Computed values

When C19H18OS (P-1, #2) is calculated with r2SCAN+rVV10, the electron effective mass m* is 4.50 m_0.
When intermetallic MgTi2Rh3 (P4/mmm, #123) is calculated with r2SCAN, the bulk modulus B0 is 160 GPa.